Calculated properties

A sheet of CuCl2 (biaxially strained in plane by +0.5%) was studied in r2SCAN, where its total magnetic moment per atom equals 0.00 Bohr magnetons per atom.
Within EAM (force field), ordered W0.5Mo0.5 [No. 67] (-1.6% (001) biaxial strain) is found to have a lowest zone-center optical phonon frequency (negative if imaginary) of 97.77 cm-1.
MgHg3S3Se [No. 6] (-2% (001) biaxial strain) was studied in SevenNet-0 (machine-learned potential), where its cell volume per atom equals 26.5 Å³/atom.
Within PBEsol, macedonite (PbTiO3) (-0.5% (110) biaxial strain) is found to have a strain perpendicular to the (110) plane of 0.271 %.